Computed values

Crystal  Space group  System  Functional  Remark  Result
Co2Se3 (cobalt sesquiselenide)  No. 11  [001] axis strained uniaxially by -0.5%  PBEsol+DMFT  -  largest lasting moment of a d shell in the paramagnet 0.159 μB; largest instantaneous moment of a d shell 1.368 μB; mass enhancement of the quasiparticles 1.282
Nb2CSe2  R-3m  -2% biaxial strain in the (0001) plane  PBEsol+DMFT  -  largest lasting moment of a d shell in the paramagnet 0.000 μB; largest instantaneous moment of a d shell 1.669 μB; mass enhancement of the quasiparticles 1.053
D019 Co3W  -  -0.8% (10-10) biaxial strain  PBEsol+DMFT  -  largest lasting moment of a d shell in the paramagnet 0.214 μB; largest instantaneous moment of a d shell 1.450 μB; mass enhancement of the quasiparticles 1.484
NbFePb2O6  No. 225  -  PBEsol+DMFT  not the ground state  largest lasting moment of a d shell in the paramagnet 4.677 μB; largest instantaneous moment of a d shell 4.707 μB
TiSHI  No. 160  -  PBEsol+DMFT  -  largest lasting moment of a d shell in the paramagnet 0.041 μB; largest instantaneous moment of a d shell 1.524 μB
Fe2Ni5Mn  No. 139  -3% (001) biaxial strain  PBEsol+DMFT  -  largest lasting moment of a d shell in the paramagnet 3.263 μB; largest instantaneous moment of a d shell 3.481 μB
FeCuSb  No. 129  -  PBEsol+DMFT  -  largest lasting moment of a d shell in the paramagnet 1.623 μB; largest instantaneous moment of a d shell 2.214 μB; mass enhancement of the quasiparticles 3.671
MoMn  No. 129  lattice fixed to that of MnCr  PBEsol+DMFT  -  largest lasting moment of a d shell in the paramagnet 0.582 μB; largest instantaneous moment of a d shell 1.951 μB; mass enhancement of the quasiparticles 1.513
NiSn2P3  Cm  -  PBEsol+DMFT  -  largest lasting moment of a d shell in the paramagnet 0.084 μB; largest instantaneous moment of a d shell 1.009 μB; mass enhancement of the quasiparticles 1.187
Pd3Te8  No. 148  [0001] axis strained uniaxially by +0.8%  PBEsol+DMFT  -  largest lasting moment of a d shell in the paramagnet 0.032 μB; largest instantaneous moment of a d shell 0.792 μB; mass enhancement of the quasiparticles 1.021
NiPdFe  No. 12  -  PBEsol+DMFT  -  largest lasting moment of a d shell in the paramagnet 2.667 μB; largest instantaneous moment of a d shell 2.848 μB
MnKOSe  No. 129  -  PBEsol+DMFT  not the ground state  largest lasting moment of a d shell in the paramagnet 4.557 μB; largest instantaneous moment of a d shell 4.613 μB
Pd9CoHf2  No. 123  -  PBEsol+DMFT  -  largest lasting moment of a d shell in the paramagnet 1.879 μB; largest instantaneous moment of a d shell 1.983 μB
Mo2WSe4Te2  No. 156  -  PBEsol+DMFT  -  largest lasting moment of a d shell in the paramagnet 0.000 μB; largest instantaneous moment of a d shell 1.771 μB
Al4Co3  No. 139  (001) in-plane biaxial strain of +1.5%, no out-of-plane cell relaxation  PBEsol+DMFT  -  largest lasting moment of a d shell in the paramagnet 0.551 μB; largest instantaneous moment of a d shell 1.432 μB; mass enhancement of the quasiparticles 2.083
Ir3Fe  No. 221  (111) in-plane biaxial strain of +2.25%, no out-of-plane cell relaxation  PBEsol+DMFT  doubtful: differences from other cells or methods may come from unequal k-meshes, smearings or other settings  largest lasting moment of a d shell in the paramagnet 1.252 μB; largest instantaneous moment of a d shell 2.213 μB; mass enhancement of the quasiparticles 1.676
Ga5Mn2  No. 127  -3% (001) biaxial strain  PBEsol+DMFT  -  largest lasting moment of a d shell in the paramagnet 1.951 μB; largest instantaneous moment of a d shell 2.621 μB
Pd2NdGe2  No. 139  -  PBEsol+DMFT  -  largest lasting moment of a d shell in the paramagnet 0.018 μB; largest instantaneous moment of a d shell 0.754 μB; mass enhancement of the quasiparticles 1.015
Co4Mn2SiGe  No. 123  -  PBEsol+DMFT  -  largest lasting moment of a d shell in the paramagnet 3.373 μB; largest instantaneous moment of a d shell 3.556 μB
Pd2BaO3  No. 65  lattice fixed to that of BaCu2O3  PBEsol+DMFT  -  largest lasting moment of a d shell in the paramagnet 0.028 μB; largest instantaneous moment of a d shell 0.780 μB
Fe2YGe2  No. 139  +2.25% (001) biaxial strain  PBEsol+DMFT  -  largest lasting moment of a d shell in the paramagnet 0.485 μB; largest instantaneous moment of a d shell 1.797 μB; mass enhancement of the quasiparticles 1.545
Co3AgAl4  P3m1  on the lattice of Co3CuAl4  PBEsol+DMFT  -  largest lasting moment of a d shell in the paramagnet 0.590 μB; largest instantaneous moment of a d shell 1.524 μB; mass enhancement of the quasiparticles 1.806
VSi7C8  No. 156  -  PBEsol+DMFT  -  largest lasting moment of a d shell in the paramagnet 0.262 μB; largest instantaneous moment of a d shell 1.692 μB; mass enhancement of the quasiparticles 1.209
CuPt2Cr  No. 123  -  PBEsol+DMFT  -  largest lasting moment of a d shell in the paramagnet 2.911 μB; largest instantaneous moment of a d shell 3.311 μB